DFT results

At the r2SCAN level, Na2Ni3S4 (R-3m) shows an energy of formation of -0.74 eV/atom.
At the PBEsol level, Sr2PtH4 (I4/mmm) shows a phonon-limited resistivity at 300 K along the best direction of 25.20 μΩ cm, a ratio of the highest to the lowest resistivity by direction of 2.08, a phonon-limited resistivity at 77 K by Ziman's formula of 4.13 μΩ cm, a rise of the phonon-limited resistivity with temperature at 300 K of 0.468 % per K, a Drude lifetime of the electrons at 300 K of 20.1 fs and a plasma energy in PBEsol of 2.83 eV.
At the r2SCAN level, NaLi2Sb (R3m) shows a calculated band gap of 1.13 eV.
At the r2SCAN+rVV10 level, LiB2C2 (P-3m1) shows a highest plasma frequency of any direction of 6.46 eV and a difference between the highest and the lowest plasma frequency of 0.97 eV.
According to r2SCAN, ThCr2Si2-type BaPd2As2 has a highest vibration at Γ, without the longitudinal shift of 170 cm⁻¹ and a lowest optical vibration of -33 cm⁻¹.
According to PBE, Mg2Pd (Pnma) (wavelength: 633, thickness: 10) has a least plasma energy over polarisations of 5.81 eV, a reflectance at 633 nm of 82 %, a plasmonic quality −ε1/ε2 at 633 nm of 2.17, a lightness L* of 89, a redness a* of 2 and a yellowness b* of 14.
At the r2SCAN+rVV10 level, Li3VO4 (Pmn21) shows a net moment of 0.00 μB/atom.
According to BEEF-vdW, SrRh2P2 (I4/mmm) (compare: structure) has a formation energy in BEEF-vdW of -0.922 eV per atom, a spread of the formation energy over BEEF-vdW's ensemble of 0.083 eV per atom, a spread of the energy above the lower structure in its try's report of 20 meV per atom and a share of the ensemble in which it lies below the lower structure in its try's report of 2 %.
According to Boltzmann equation in r2SCAN, Sm2OSF2 (P63/m) (temperature: 300) has a mean lattice thermal conductivity at 300 K by the Boltzmann equation in r2SCAN of 3.87 W/(m K), a lattice thermal conductivity in r2SCAN at 300 K in the worst direction of 2.36 W/(m K), a ratio of the lattice thermal conductivity in r2SCAN at 300 K in the best direction to that in the worst of 2.9, a mean width of the phonons, as a share of their frequency, in r2SCAN at 300 K of 1.7 % and a share of the lattice thermal conductivity that is tunnelling between modes at 300 K by the Boltzmann equation in r2SCAN of 10 %.
At the r2SCAN level, Pb2WO5 (C2/c) shows a density-of-states mass of the electrons of 1.77 mₑ, an electron mass in the lightest direction of 0.76 mₑ, an electron mass in the heaviest direction of 2.21 mₑ, an electrons' distance to the next band at their edge of 0.28 eV, a density-of-states mass of the holes of 2.52 mₑ and a hole mass in the lightest direction of 1.04 mₑ.
According to r2SCAN+rVV10, LiTaOCl4 (C2/m) has a density of 3.96 g/cm³, an energy above competing phases of 27 meV/atom and a cohesive energy of 4.65 eV/atom.
At the HSE06 level, Tl3SbS3 (R3m) shows a calculated band gap of 1.93 eV. In the lab, it shows a band gap of 1.8 eV.
According to r2SCAN, static, by perturbation theory, La2AlO3N (I4mm) has a powder-averaged static d of 2.89 pm/V and a largest static d for like polarisations of 4.71 pm/V.
At the r2SCAN+rVV10 level, K2LiAlP2 (Ibam) shows a calculated band gap of 2.27 eV.
At the HSE06 level, LiScCu2Sb2 (R3m) shows a calculated band gap of 0.00 eV.
According to r2SCAN, SrNiSn3 (I4mm) has a phonon-limited resistivity at 300 K along the best direction in r2SCAN of 19.78 μΩ cm, a ratio of the highest to the lowest resistivity by direction in r2SCAN of 1.31, a phonon-limited resistivity at 77 K by Ziman's formula of 4.20 μΩ cm, a rise of the phonon-limited resistivity with temperature at 300 K in r2SCAN of 0.35 % per K, a Drude lifetime of the electrons at 300 K in r2SCAN of 12.6 fs and a plasma energy in r2SCAN of 4.26 eV.